DFT results

At the HSE06 on r2SCAN geometries level, an O atom (bonded to 1 In, 1 Ga and 1 Zn; 3.92 Å from the defect) (the higher in coupling of 2 such) at interstitial H (charge +1; as a hydroxyl; nearest metals Zn at 2.5 Å, Ga at 2.6 Å, Zn at 2.6 Å, In at 2.6 Å and In at 2.8 Å) in low-density a-InGaZnO4 model with ρ = 4.75 g·cm⁻³ (remark: such values missed their lab check; a learned potential made the glass) shows a quadrupole coupling C_Q of ¹⁷O of 4.45 MHz.
At the RPBE ΔSCF on r2SCAN+rVV10 geometries level, a Si atom (in ClSi; bonded to Cl, and to 2 Ru and Al of the surface) of reacted SiCl2 (split into ClSi (on Al and Ru) and Cl (on Al and Ru)) on bare RuAl(110) (coverage 1.00 per nm²) (remark: not checked against measurements; other products may be lower) shows a core-level Si 2p3/2 binding-energy shift (relative to Si bonded to 2 Cl in gaseous SiCl2, after adding the adsorbate-free surface's work function) of -4.82 eV.
At the harmonic transition-state theory on optB88-vdW//rev-vdW-DF2 level, BHBr2(a) → BBr2(a) + H(a) on the Mo(110) facet (remark: the same calculation in rev-vdW-DF2 missed its lab check on barriers; only an estimate, as no saddle converged; a reactant or product has no intact minimum; further bonds break past the saddle) shows a log10 of the forward rate constant in s⁻¹ (200 °C) of 8.5, a log10 of the forward rate constant in s⁻¹ (300 °C) of 9.4, a log10 of the forward rate constant in s⁻¹ (400 °C) of 10.1 and a log10 of the reaction probability per collision from the gas (300 °C) of 0.0.
According to DFT (r2SCAN), S diffusion in bulk fcc Cu (remark: this method missed its lab check) has a migration barrier of the pair of substitutional S and a vacancy on Cu sites of 0.74 eV.
At the hybrid DFT (HSE06) level, the Hf_Al-V_Al complex in alpha-Al2O3 (most stable configuration on the diffusion path) (remark: not checked against measurements) shows a lowest principal value of the elastic dipole (positive if it expands the crystal) (charge -2, Fermi level at the valence band top) of 16.9 eV, a middle principal value of the elastic dipole (positive if it expands the crystal) (charge -2, Fermi level at the valence band top) of 20.9 eV and a highest principal value of the elastic dipole (positive if it expands the crystal) (charge -2, Fermi level at the valence band top) of 31.2 eV.
At the scalar-relativistic MP2 level, an isolated neutral Mn–Cs atom pair (lowest electronic state found, unrestricted calculation) (remark: less sure, as one determinant describes the pair poorly; unlike r2SCAN's) shows a net number of unpaired spins (2.2 Å apart) of 2.
At the HSE06-D3(BJ)//r2SCAN+rVV10 level, the etch step *InCl2 + Cl2(g) → *InCl2-Cl + Cl (on 1 As and 1 In) (Cl2 splitting its Cl-Cl bond; once the site has reacted with 2 Cl2) on (110)-oriented In0.5Ga0.5As with a clean surface (periodic surface cell, 1.46 nm² in area) (remark: not checked against measurements; a surface atom is also pulled from its site; the alloy is an ordered stand-in; the reacting atom has left the lattice) shows a reaction energy (from the separated reactants to the product) of -1.70 eV.
According to detailed balance with unit sticking on r2SCAN+rVV10//rev-vdW-DF2, CH3CH(CH3)OH adsorbed on Si/Ti-terminated C54-TiSi2(131) (axes a < b < c) (remark: the same calculation in rev-vdW-DF2 missed its lab check on binding energies) has a log10 of the desorption rate constant in s⁻¹ (200 °C) of 0.2, a log10 of the desorption rate constant in s⁻¹ (300 °C) of 3.0 and a log10 of the desorption rate constant in s⁻¹ (400 °C) of 4.9.
At the HSE06 + Boltzmann transport with a constant mean free path level, rhombohedral Zn3Au6Sr2 (R-3c) (r²SCAN geometry) (remark: the same calculation in r2SCAN missed its lab check; the mean Hall coefficient's sign depends on the scattering that is assumed) shows an ordinary weak-field Hall coefficient at 295 K (negative if electron-like) (field along a) of -2.42 ×10⁻¹⁰ m³/C, an ordinary weak-field Hall coefficient at 295 K (negative if electron-like) (field along c) of 2.79 ×10⁻¹⁰ m³/C and an ordinary weak-field Hall coefficient at 295 K (negative if electron-like) (averaged over directions) of -0.688 ×10⁻¹⁰ m³/C.
According to rev-vdW-DF2, Al(N(CH3)2)(EtCp) adsorbed on Al/Ni-terminated NiAl(110) has a net Bader charge on the adsorbate of 0.16 e, a work function change on adsorption (one adsorbate per 1.64 nm²) of -0.67 eV and a highest harmonic wavenumber of the adsorbate of 3128 cm-1.
According to PBE0-D3(BJ), the gas-phase reaction PH2(iBu) → PH + isobutane has a magnitude of the transition state's imaginary frequency of 434 cm-1, a P-H distance in the transition state (breaking bond) of 1.688 Å, a P-C distance in the transition state (breaking bond) of 2.524 Å and a C-H distance in the transition state (forming bond) of 1.186 Å.
According to HSE06 ΔSCF on r2SCAN geometries, an O atom (neighbours Ga at 1.85 Å (which has 3 O), In at 2.10 Å (5 O), In at 2.22 Å (6 O); 2.73 Å from the defect) at an O vacancy holding one H (charge +1; as H on metal; the missing O was bonded to 1 In, 1 Ga and 1 Zn; nearest metals Ga at 1.7 Å, Zn at 1.9 Å, In at 2.9 Å, Zn at 3.5 Å and Ga at 3.5 Å) in amorphous multicomponent oxide with In, Ga and Zn cations in a mole ratio of 1:2:1 (remark: not checked against measurements; a learned potential made the glass; includes a lasting rearrangement of the glass; without the cell's charged background, about 0.2 eV higher per unit of positive charge) has a core-level O 1s binding-energy shift (relative to its element's mean in the defect-free film) of 0.03 eV.
According to rev-vdW-DF2, SiN(CH3)2* on the Si-terminated RhSi(011) surface (MnP structure type, axes b < a < c) has a shortest bond from adsorbate N to surface Si of 1.89 Å, a shortest bond from adsorbate Si to surface Rh of 2.36 Å, a shortest bond from adsorbate Si to surface Si of 2.88 Å, a longest C-N bond length within the adsorbate of 1.49 Å and a N-Si bond length within the adsorbate of 2.03 Å.
According to RPBE//rev-vdW-DF2, the elementary step SiCl(ads) + H(ads) → HCl(ads) + Si(ads) on Ru(0001) (remark: not checked against measurements) has a reaction energy (each species adsorbed separately) of 1.84 eV.
At the DFT (PBEsol) level, B_i in Pt (most stable configuration on the diffusion path) (remark: this method missed its lab check) shows an isotropic principal value of the elastic dipole (positive if it expands the crystal) of 16.4 eV.
At the RPBE//r2SCAN+rVV10 level, the reaction N(surface) + 3/2 F2(g) → 3 F(surface) + 1/2 N2(g) on (0001) surface of β-Si3N4 at initial F and NH coverages of 6.0 and 6.0 nm⁻², respectively, after substitution of 3 F for each of 1.3 N atoms per nm² (periodic surface cell, 1.50 nm² in area) (remark: not checked against measurements; a rebuilt layer, which a real surface needn't reach) shows a mean reaction energy (from zero up to this coverage) of -8.91 eV.
According to DFT (r2SCAN), Be on Al's site at the intrinsic stacking fault on (111) in cubic AlAs (F-43m) (defect charge of -1) (remark: not checked against measurements) has a segregation energy (on the site nearest the fault plane, negative if bound, from the side of the polar fault on which the guest's energy is lower) of 0.053 eV and a segregation energy (on the lowest site near the fault, negative if bound, from the side of the polar fault on which the guest's energy is lower) of 0.025 eV.
At the rev-vdW-DF2 level, H2 on the Al-terminated (110) surface of Al3Ta (remark: this method missed its lab check on binding energies) shows a harmonic free energy of adsorption at 10 Pa (200 °C) of 0.64 eV, a harmonic free energy of adsorption at 10 Pa (300 °C) of 0.77 eV and a harmonic free energy of adsorption at 10 Pa (400 °C) of 0.90 eV.
According to HSE06 ΔSCF on r2SCAN+rVV10 geometries, a C atom (in CH3; bonded to 3 H, and to Si of the surface) of reacted BMe3 (split into C2H6B (on Si) and CH3 (on Si)) on bare Si(100), with buckled dimers (p(2×2)) (coverage 0.85 per nm²) (remark: its lab check passed, but had no case like this; other products may be lower) has a core-level C 1s binding energy (from the vacuum level of the adsorbate-free surface, calibrated to one measured line) of 288.88 eV.
At the r2SCAN+rVV10//rev-vdW-DF2 level, adsorbed Ta(CH3O)N on ε-TaN(10-11) (N termination) (remark: the same calculation in rev-vdW-DF2 missed its lab check) shows a formation energy (against Ta(s), CH4(g), H2O(g), NH3(g) and H2(g)) of -1.64 eV.
At the rev-vdW-DF2//r2SCAN+rVV10 level, Ta(NtBu)(NEt2)3 adsorbed on amorphous HfO2 with 6.7 OH per nm² (coverage 0.42 per nm², reacted: TaC16H40N4 (with H from the surface, on O)) (remark: not checked against measurements; one small patch, and a learned potential made the glass; other products may be lower) shows a reactive adsorption energy from the gas (negative if exothermic) of -1.55 eV.
At the dielectric-dependent r2SCAN hybrid on r2SCAN geometries level, the 90° Shockley partial in cubic BAs (F-43m) (Burgers vector 1/6⟨112⟩, line along ⟨110⟩, glide plane (111), core structure: glide set, with the double-period reconstruction, dipole array with cores 17 Å apart) (remark: the same calculation in HSE06 missed its lab check) shows a highest filled level above the bulk valence band (over both cores, with a bulk gap of 1.9 eV) of 0.12 eV and a lowest empty level above the bulk valence band (over both cores, with a bulk gap of 1.9 eV) of 0.99 eV.
According to r2SCAN with semicore states, an In atom (bonded to 5 O at 2.04 to 2.56 Å) in a-In-Zn-O (cation ratio In:Zn = 5:1) (quenched, defect-free, sample ID 1) (remark: such values missed their lab check, which had only other elements; a learned potential made the glass) has a quadrupole coupling C_Q of ¹¹⁵In of 368 MHz.
At the hybrid DFT (HSE06) level, fluorine interstitial defect in a-In-Ga-O, In/Ga = 1/5 (site occupied as fluoride at defect charge -1, F bound 1.95 Å from Ga and 2.30 Å from In, electron chemical potential at the CBM, ½F2 reference state) (remark: a learned potential made the glass; not checked against measurements; one site in one model) shows a formation energy (charge -1) of -3.39 eV.
At the r2SCAN molecular dynamics level, the recoil ejection of F from the surface of α-cristobalite SiO2(101) with 4.9 F per nm² (kick 25° from the outward normal at a random open azimuth to the F atom, which has 1 F-Si bond to the surface and is outermost, 1.63 nm² cell at 0 K, one trajectory after a recoil of 8.116 eV) shows a gain in potential energy (at 7.41 fs) of 2.60 eV, a gain in potential energy (at 15.56 fs) of 4.76 eV, a gain in potential energy (at 26.57 fs) of 6.16 eV, a gain in potential energy (at 43.82 fs) of 6.81 eV and a gain in potential energy (at 61.56 fs) of 7.26 eV.
According to DFT (r2SCAN), Bi substituting for Al at the Σ7 (321)[-111] symmetric tilt grain boundary in fcc Al (1 Bi per 0.30 nm² of GB, tension ⊥ GB, 0 K, fixed lateral cell, 52-site bicrystal, min. lateral size 4.9 Å, GB–GB distance 14 Å, ε = 0 at the clean bicrystal's length) has a distance between the Al-Al neighbours that the load stretches most (at 0% strain) of 3.27 Å, a radius of the largest void, to the nearest nucleus (at 0% strain) of 2.2 Å, a radius of the largest void, to the nearest nucleus (at 18% strain) of 2.9 Å and a largest lateral slip between neighbouring atoms (at 18% strain) of 2.8 Å.
According to DFT (LDA), ZrO2 in the monoclinic P21/c phase, Ta substituting on 3.12% of cation sites and N on 1.56% of anion sites (fully relaxed, single Zr31TaO63N SQS) (remark: not checked against measurements) has a shortest edge of the pseudocubic cell of 5.083 Å, a middle edge of the pseudocubic cell of 5.173 Å and a longest edge of the pseudocubic cell of 5.243 Å.
At the RPBE on rescaled rev-vdW-DF2 geometries level, As in place of one Ir atom 0.6 Å below the Si-terminated IrSi(011) surface (axes b < a < c, As relaxes off the site) (remark: the same calculation in rev-vdW-DF2 missed its lab check on pure metals; reference state: a whole plane shifted sideways, so it may depend on the slab's size) shows a segregation energy (from the like site 3.5 Å deep, negative if this site is favored) of -1.47 eV.
At the r2SCAN+rVV10 level, wurtzite GaN with Yb on 8.33% of the cation sites (stress-free, one quasi-random Ga44Yb4N48 cell, single domain) shows a clamped-ion piezoelectric constant e33 of -0.86 C/m², an internal-strain part of the piezoelectric constant e33 of 1.94 C/m² and a clamped-ion elastic constant C33 of 429 GPa.
According to transition-state theory on rev-vdW-DF2//r2SCAN+rVV10, the reaction [C3H7O]* + Hf(NMe2)4 → NMe2* + [C3H7O]Hf(NMe2)3 (Hf(NMe2)4 = tetrakis(dimethylamido)hafnium) at a full inhibitor layer of isopropanol (bound by iPrOH → C3H7O* + ½ H2; 4.0 per nm²) on clean W(110) (1.48 nm² supercell, gas pressure 10 Pa) (remark: not checked against measurements; a structure isn't fully relaxed; from a constrained structure, not a true saddle; includes a rearrangement of the surface; the top may be a constrained point on the way into the layer; with estimated vibrations) has a log10 of the rate constant of the reaction from the adsorbed state in s⁻¹ (250 °C) of -14.1.
At the DFT (r2SCAN) level, C_N in sinoite (Si2N2O) (minimum-energy configuration at every charge state) (remark: not checked against measurements) shows a transition level above valence band (0/-1) of 2.06 eV, a pressure coefficient of the transition level's height above the valence band (0/-1) of 17 meV/GPa and a pressure coefficient of the transition level's depth below the conduction band (0/-1) of 50 meV/GPa.
At the RPBE//rev-vdW-DF2 level, the reaction H2* → 2 H* on Si-terminated TiSi(210) (axes b < c < a) shows an activation barrier from the adsorbed reactant of 0.71 eV and an energy of the transition state relative to the gas-phase reactant of 0.54 eV.